Calculated properties

α-cristobalite SiO2(101) with 4.9 single silanols per nm², band of the symmetric C-H stretch of CH3 bonded to Si (3 modes per cell) at the reacting site before the step O-SiMe3* + Sn(NMe2)4 → O-Sn(NMe2)3* + SiMe3(NMe2) (earlier: SiMe3(NMe2) binds at O-H and loses NMe2 as HNMe2), 1.6 nm² cell / DFT-PBEsol / d$_{avg}$ of the bonds involved in the stretching mode 1.104 Å